How well do first-principles methods describe CrVF5 (C2/c)?

Curie-Weiss temperature
- calculated, r2SCAN+U: 17 K
- experiment: -51 K (magnetic susceptibility)

Net moment
- calculated, r2SCAN+rVV10: 0 μB/atom
- calculated, r2SCAN+U+rVV10: 0 μB/atom
- calculated, r2SCAN+U: 0 μB/atom
- calculated, PBE+U: 0 μB/atom
- calculated, DFT-PBE: 0 μB/atom
- calculated, DFT-r2SCAN: 0 μB/atom
- experiment: 0.123 μB (saturation moment per atom)